compound, symmetry, method, remark, formation energy [eV per atom]
Cu5PtNi2, I4/mmm, SevenNet-l3i5 (machine-learned potential), -, -0.07
PbZn7O8, P3m1, LAK, doubtful: it includes the strain energy of another functional's geometry, -1.67
C14H14N4S6, P-1, r2SCAN+D3(BJ), -, -0.04
calcium lanthanum telluride Ca₃LaTe₄, Cmmm, PBEsol, -, -1.61
thallium rubidium potassium chloride TlRbK₂Cl₄, P2/m, WC, -, -1.73
ordered Mg₀.₅Zn₀.₅S, R3m, SevenNet-0 (machine-learned potential), -, -1.10
MgSnSeTe, P3m1, N12, doubtful: it includes the strain energy of another functional's geometry, -0.41
molybdenum platinum silicide MoPt₃Si₂, P4/mmm, SevenNet-l3i5 (machine-learned potential), -, -0.27